First-principles data

r2SCAN predicts that Ba$_2$Au$_3$Zn (Fmmm, no. 69) has an EFG tensor eigenvalue V$_{zz}$ for Zn of 7.95 ×10²¹ V/m², an EFG asymmetry (Zn) of 0.07, a magnitude of e²qQ/h at the Zn site of 23.4 MHz and a highest nuclear quadrupole resonance frequency of zinc of 7.03 MHz. r2SCAN gives NiPdVSe$_4$ (Imma, no. 74) a Ni 3d PDOS at E$_F$ (states/eV/Ni atom) of 0.27, a Pd 4d PDOS at E$_F$ (states/eV/Pd atom) of 0.44, a V 3d PDOS at E$_F$ (states/eV/V atom) of 0.79 and a Se 4p PDOS at E$_F$ (states/eV/Se atom) of 0.31. r2SCAN predicts that Ti5NbFe6 (Immm) has a Ti 3d PDOS at E$_F$ (states/eV/Ti atom) of 0.32, a Nb 4d PDOS at E$_F$ (states/eV/Nb atom) of 0.47 and a Fe 3d PDOS at E$_F$ (states/eV/Fe atom) of 0.57. HSE06 predicts that NaAlF$_5$ (C2/c, no. 15) has a calculated min. direct gap of 0.81 eV.